compound; space group; case; method; atomic volume [Å^3/atom]
BiSbSeTe2; #5; -; PET-OMAD-S (machine-learned potential); 30
Sr2PdLi; P4/mmm; -; vdW-DF2; 32
In7Zn5; #25; -; PET-MAD-S 1.6 (machine-learned potential); 21
Ga4Ge4Te3S; #6; -; rev-vdW-DF2; 27
La3CoO; #221; -; MACE-MPA-0 (machine-learned potential); 25
RbLi2BrCl2; #71; uniaxial strain ε = +1.6% along [010]; SevenNet-l3i5 (machine-learned potential); 26
In2B2NAs3; #38; -; HSEsol; 17
Pb4SnS2Se3; #166; -; hybrid DFT (HSE06); 28